r²SCAN-D4/SMD//B3LYP-D4 with no outer waters predicts that the aqueous conversion of [SbCl2(OH)(H2O)] (seesaw, singlet) to [SbCl2(OH)(H2O)2] (square pyramidal, singlet) (balanced with H2O(l)) (remark: not checked against measurements) has a standard Gibbs energy change at 25 °C of 6.8 kJ/mol.

r²SCAN-D4/SMD//B3LYP-D4 with no outer waters gives the aqueous conversion of [Ca(C2H3O2)(H2O)6]⁺ (dodecahedral, singlet, ligand bound by 2 carboxyl O) to [Ca(C2H3O2)(H2O)7]⁺ (square antiprismatic, singlet, ligand bound by 1 carboxyl O) (balanced by liquid water; ligand, in any protonation state: acetate) (remark: not checked against measurements) a standard Gibbs energy change at 25 °C of 2.4 kJ/mol.

ωB97M-V/SMD//B3LYP-D4 with no outer waters predicts that the aqueous conversion of [WO3(H2SiO4)]²⁻ (distorted trigonal bipyramidal, singlet, ligand bound by 2 O, protonated at O ×2) to [WO2(H3SiO4)(OH)3]²⁻ (octahedral, singlet, ligand bound by 1 O, protonated at O ×3) (balanced by liquid water; ligand, in any protonation state: silicate) (remark: not checked against measurements) has a standard Gibbs energy change at 25 °C of 5.1 kJ/mol.

ωB97M-V/SMD//B3LYP-D4 with no outer waters predicts that the aqueous conversion of [Fe(C4H4O5)(H2O)4]⁺ (octahedral, sextet, ligand bound by 1 alcohol O and 1 carboxyl O, protonated at carboxyl O) to [Fe(C4H4O5)(H2O)3]⁺ (octahedral, sextet, ligand bound by 1 alcohol O and 2 carboxyl O, protonated at carboxyl O) (balanced by liquid water; ligand, in any protonation state: L-malate) (remark: not checked against measurements) has a standard Gibbs energy change at 25 °C of 11.1 kJ/mol.

PBE0-D3(BJ)/SMD//B3LYP-D4 with no outer waters predicts that the aqueous conversion of [Ti(SO4)(H2O)5]²⁺ (pentagonal bipyramidal, singlet, ligand bound by 2 sulfuryl O) to [Ti(HSO4)(OH)(H2O)5]²⁺ (pentagonal bipyramidal, singlet, ligand bound by 1 sulfuryl O, protonated at sulfuryl O) (balanced by liquid water; ligand, in any protonation state: sulfate) (remark: not checked against measurements) has a standard Gibbs energy change at 25 °C of 23.9 kJ/mol.

LC-ωPBE-D3(BJ)/SMD//B3LYP-D4 with no outer waters gives the aqueous conversion of [MoO3(C6H4O2)]²⁻ (distorted trigonal bipyramidal, singlet, ligand bound by 2 phenolic O) to [MoO3(C6H4O2)(H2O)]²⁻ (octahedral, singlet, ligand bound by 2 phenolic O) (balanced by liquid water; ligand, in any protonation state: catecholate) (remark: not checked against measurements) a standard Gibbs energy change at 25 °C of 14.1 kJ/mol.

ωB97M-V/SMD//B3LYP-D4 with no outer waters predicts that the aqueous conversion of [Ge(C3H3O4)(OH)3] (tetrahedral, singlet, ligand bound by 1 carboxyl O, protonated at carboxyl O) to [Ge(C3H2O4)(OH)2(H2O)2] (octahedral, singlet, ligand bound by 2 carboxyl O) (balanced by liquid water; ligand, in any protonation state: malonate) (remark: not checked against measurements) has a standard Gibbs energy change at 25 °C of 23.3 kJ/mol.

PBE0-D3(BJ)/SMD//B3LYP-D4 with no outer waters gives the aqueous conversion of [AlF3(OH)]⁻ (tetrahedral, singlet) to [AlF3(OH)(H2O)]⁻ (trigonal bipyramidal, singlet) (balanced with H2O(l)) (remark: not checked against measurements) a standard Gibbs energy change at 25 °C of 30.0 kJ/mol.

LC-ωPBE-D3(BJ)/SMD//B3LYP-D4 with no outer waters predicts that the aqueous conversion of [CuF(OH)(H2O)3] (square pyramidal, doublet) to [CuF(OH)(H2O)4] (octahedral, doublet) (balanced by liquid water) (remark: not checked against measurements) has a standard Gibbs energy change at 25 °C of 12.3 kJ/mol.

r²SCAN-D4/SMD//B3LYP-D4 with no outer waters gives the aqueous conversion of [BiCl3(H2O)3] (octahedral, singlet) to [BiCl3(H2O)2] (square pyramidal, singlet) (balanced with H2O(l)) (remark: not checked against measurements) a standard Gibbs energy change at 25 °C of -7.7 kJ/mol.

r²SCAN-D4/SMD//B3LYP-D4 with no outer waters predicts that the aqueous conversion of [Co(C4H3O6)(H2O)3]⁻ (octahedral, quartet, ligand bound by 1 alcohol O, 1 alcohol OH and 1 carboxyl O, protonated at coordinated alcohol O) to [Co(C4H3O6)(H2O)4]⁻ (octahedral, quartet, ligand bound by 1 alcohol O and 1 alcohol OH, protonated at coordinated alcohol O) (balanced by liquid water; ligand, in any protonation state: L-tartrate) (remark: not checked against measurements) has a standard Gibbs energy change at 25 °C of 11.0 kJ/mol.

r²SCAN-D4/SMD//B3LYP-D4 with no outer waters gives the aqueous conversion of [Ba(H3SiO4)(H2O)7]⁺ (dodecahedral, singlet, ligand bound by 1 OH, protonated at O ×2 and coordinated O) to [Ba(H3SiO4)(H2O)8]⁺ (capped square antiprismatic, singlet, ligand bound by 1 OH, protonated at O ×2 and coordinated O) (balanced by liquid water; ligand, in any protonation state: silicate) (remark: not checked against measurements) a standard Gibbs energy change at 25 °C of 4.3 kJ/mol.

ωB97M-V/SMD//B3LYP-D4 with 12 explicit outer waters and a learned potential's vibrations predicts that the aqueous conversion of [TiO(NH3)(H2O)4]²⁺ (octahedral, singlet) to [TiO(NH3)(H2O)5]²⁺ (pentagonal bipyramidal, singlet) (balanced with H2O(l)) (remark: not checked against measurements; unsure by about 10 kJ/mol) has a standard Gibbs energy change at 25 °C of 34.0 kJ/mol.

r²SCAN-D4/SMD//B3LYP-D4 with no outer waters gives the aqueous conversion of [Ru(C2H5O7P2)(H2O)4] (octahedral, doublet, ligand bound by 2 phosphoryl O, protonated at alcohol O and phosphoryl O) to [Ru(C2H5O7P2)(H2O)4] (octahedral, doublet, ligand bound by 1 alcohol O and 1 phosphoryl O, protonated at phosphoryl O ×2) (ligand, in any protonation state: 1-hydroxyethane-1,1-diphosphonate) (remark: not checked against measurements) a standard Gibbs energy change at 25 °C of -8.3 kJ/mol.

ωB97M-V/SMD//B3LYP-D4 with no outer waters gives the aqueous conversion of [Ti(C2H5NO2)(OH)3(H2O)2]⁺ (distorted octahedral, singlet, ligand bound by 1 carboxyl O, protonated at amine N) to [TiO(C2H5NO2)(OH)(H2O)2]⁺ (square pyramidal, singlet, ligand bound by 1 carboxyl O, protonated at amine N) (balanced by liquid water; ligand, in any protonation state: glycinate) (remark: not checked against measurements) a standard Gibbs energy change at 25 °C of 6.6 kJ/mol.

ωB97M-V/SMD//B3LYP-D4 with 12 explicit outer waters and a learned potential's vibrations predicts that the aqueous conversion of [In(C2O4)(H2O)4]⁺ (octahedral, singlet, ligand bound by 2 carboxyl O) to [In(C2O4)(H2O)5]⁺ (pentagonal bipyramidal, singlet, ligand bound by 2 carboxyl O) (balanced by liquid water; ligand, in any protonation state: oxalate) (remark: not checked against measurements; unsure by about 10 kJ/mol) has a standard Gibbs energy change at 25 °C of 23.0 kJ/mol.

ωB97M-V/SMD//B3LYP-D4 with no outer waters predicts that the aqueous conversion of [Ni(C6H8N3O2)(H2O)3]⁺ (octahedral, triplet, ligand bound by 1 amine N, 1 carboxyl O and 1 ring N, protonated at ring N) to [Ni(C6H8N3O2)(H2O)4]⁺ (octahedral, triplet, ligand bound by 1 amine N and 1 ring N, protonated at ring N) (balanced by liquid water; ligand, in any protonation state: L-histidinate) (remark: not checked against measurements) has a standard Gibbs energy change at 25 °C of 22.2 kJ/mol.

PBE0-D3(BJ)/SMD//B3LYP-D4 with no outer waters gives the aqueous conversion of [La(C6H5O7)(H2O)6] (tricapped trigonal prismatic, singlet, ligand bound by 3 carboxyl O, protonated at alcohol O) to [La(C6H5O7)(H2O)6] (tricapped trigonal prismatic, singlet, ligand bound by 1 alcohol OH and 2 carboxyl O, protonated at coordinated alcohol O) (ligand, in any protonation state: citrate) (remark: not checked against measurements) a standard Gibbs energy change at 25 °C of -18.5 kJ/mol.

ωB97M-V/SMD//B3LYP-D4 with no outer waters predicts that the aqueous conversion of [Fe(NO3)2(H2O)4]⁺ (octahedral, sextet, ligand bound by 2 O) to [Fe(NO3)2(H2O)4]⁺ (dodecahedral, sextet, ligand bound by 4 O) (ligand, in any protonation state: nitrate) (remark: not checked against measurements) has a standard Gibbs energy change at 25 °C of 2.0 kJ/mol.

PBE0-D3(BJ)/SMD//B3LYP-D4 with no outer waters gives the aqueous conversion of [Ce(C2O4)(H2O)6]⁺ (dodecahedral, doublet, ligand bound by 2 carboxyl O) to [Ce(C2O4)(H2O)7]⁺ (capped square antiprismatic, doublet, ligand bound by 2 carboxyl O) (balanced by liquid water; ligand, in any protonation state: oxalate) (remark: not checked against measurements) a standard Gibbs energy change at 25 °C of 6.7 kJ/mol.

PBE0-D3(BJ)/SMD//B3LYP-D4 with no outer waters predicts that the aqueous conversion of [Zn(C3H5NO2S)(H2O)2] (distorted trigonal bipyramidal, singlet, ligand bound by 1 amine N, 1 carboxyl O and 1 thiol S) to [Zn(C3H5NO2S)(H2O)3] (trigonal bipyramidal, singlet, ligand bound by 1 amine N and 1 thiol S) (balanced by liquid water; ligand, in any protonation state: L-cysteinate) (remark: not checked against measurements) has a standard Gibbs energy change at 25 °C of 8.3 kJ/mol.

PBE0-D3(BJ)/SMD//B3LYP-D4 with no outer waters predicts that the aqueous conversion of [Ti(C2H5O2)(OH)3] (distorted trigonal bipyramidal, singlet, ligand bound by 1 alcohol O and 1 alcohol OH, protonated at coordinated alcohol O) to [Ti(C2H5O2)(OH)3(H2O)2] (octahedral, singlet, ligand bound by 1 alcohol O, protonated at alcohol O) (balanced by liquid water; ligand, in any protonation state: ethylene glycol) (remark: not checked against measurements) has a standard Gibbs energy change at 25 °C of 33.7 kJ/mol.

ωB97M-V/SMD//B3LYP-D4 with 12 explicit outer waters and a learned potential's vibrations gives the aqueous conversion of [Y(OH)(H2O)7]²⁺ (dodecahedral, singlet) to [Y(OH)(H2O)8]²⁺ (tricapped trigonal prismatic, singlet) (balanced with H2O(l)) (remark: not checked against measurements; unsure by about 10 kJ/mol) a standard Gibbs energy change at 25 °C of 16.0 kJ/mol.

ωB97M-V/SMD//B3LYP-D4 with no outer waters predicts that the aqueous conversion of [Hf(HPO4)(OH)4(H2O)]²⁻ (octahedral, singlet, ligand bound by 1 phosphoryl O, protonated at phosphoryl O) to [Hf(H2PO4)(OH)5]²⁻ (octahedral, singlet, ligand bound by 1 phosphoryl O, protonated at phosphoryl O ×2) (balanced by liquid water; ligand, in any protonation state: phosphate) (remark: not checked against measurements) has a standard Gibbs energy change at 25 °C of 8.9 kJ/mol.

LC-ωPBE-D3(BJ)/SMD//B3LYP-D4 with no outer waters gives the aqueous conversion of [CoCl(OH)(H2O)3] (trigonal bipyramidal, quartet) to [CoCl(OH)(H2O)2] (tetrahedral, quartet) (balanced with H2O(l)) (remark: not checked against measurements) a standard Gibbs energy change at 25 °C of -7.2 kJ/mol.

PBE0-D3(BJ)/SMD//B3LYP-D4 with no outer waters predicts that the aqueous conversion of [Zr(C2H3O2)(OH)3(H2O)2] (distorted octahedral, singlet, ligand bound by 1 carboxyl O) to [Zr(C2H3O2)(OH)3(H2O)2] (pentagonal bipyramidal, singlet, ligand bound by 2 carboxyl O) (ligand, in any protonation state: acetate) (remark: not checked against measurements) has a standard Gibbs energy change at 25 °C of 14.6 kJ/mol.

ωB97M-V/SMD//B3LYP-D4 with 12 explicit outer waters and a learned potential's vibrations predicts that the aqueous conversion of [In(CH2N5)(CH3N5)(OH)(H2O)3]⁺ (octahedral, singlet, ligand bound by 2 ring N, protonated at ring N) to [In(CH2N5)(CH3N5)(OH)(H2O)4]⁺ (capped trigonal prismatic, singlet, ligand bound by 2 ring N, protonated at ring N) (balanced by liquid water; ligand, in any protonation state: 5-aminotetrazolate) (remark: not checked against measurements; unsure by about 10 kJ/mol) has a standard Gibbs energy change at 25 °C of 34.0 kJ/mol.

ωB97M-V/SMD//B3LYP-D4 with no outer waters predicts that the aqueous conversion of [Ru(NH2OH)2(H2O)4]³⁺ (octahedral, doublet, ligand bound by 1 O on N and 1 amine N, protonated at O on N and amine N) to [Ru(NH2OH)2(H2O)4]³⁺ (octahedral, doublet, ligand bound by 2 O on N, protonated at amine N ×2) (ligand, in any protonation state: hydroxylamine) (remark: not checked against measurements) has a standard Gibbs energy change at 25 °C of 3.8 kJ/mol.

r²SCAN-D4/SMD//B3LYP-D4 with no outer waters predicts that the aqueous conversion of [Hf(C4H3O6)(OH)2(H2O)]⁻ (distorted octahedral, singlet, ligand bound by 1 alcohol O and 2 carboxyl O, protonated at alcohol O) to [Hf(C4H3O6)(OH)2(H2O)2]⁻ (pentagonal bipyramidal, singlet, ligand bound by 1 alcohol O and 2 carboxyl O, protonated at alcohol O) (balanced by liquid water; ligand, in any protonation state: L-tartrate) (remark: not checked against measurements) has a standard Gibbs energy change at 25 °C of 8.6 kJ/mol.

ωB97M-V/SMD//B3LYP-D4 with no outer waters gives the aqueous conversion of [Fe(NH3)4(H2O)2]²⁺ (octahedral, quintet) to [Fe(NH3)4(H2O)]²⁺ (trigonal bipyramidal, quintet) (balanced with H2O(l)) (remark: not checked against measurements; a species may have a lower form) a standard Gibbs energy change at 25 °C of 9.5 kJ/mol.

ωB97M-V/SMD//B3LYP-D4 with no outer waters gives the aqueous conversion of [Co(C2H3O2)(H2O)5]²⁺ (octahedral, singlet, ligand bound by 1 carboxyl O) to [Co(C2H4O2)(OH)(H2O)4]²⁺ (octahedral, quintet, ligand bound by 1 carboxyl O, protonated at carboxyl O) (balanced by liquid water; ligand, in any protonation state: acetate) (remark: not checked against measurements) a standard Gibbs energy change at 25 °C of 38.4 kJ/mol.

LC-ωPBE-D3(BJ)/SMD//B3LYP-D4 with no outer waters gives the aqueous conversion of [Co(CH2N5)(H2O)5]²⁺ (octahedral, quintet, ligand bound by 1 ring N) to [Co(CH3N5)(OH)(H2O)4]²⁺ (octahedral, singlet, ligand bound by 1 ring N, protonated at ring N) (balanced by liquid water; ligand, in any protonation state: 5-aminotetrazolate) (remark: not checked against measurements; a ligand is largely a radical, so the oxidation state is only formal) a standard Gibbs energy change at 25 °C of 23.8 kJ/mol.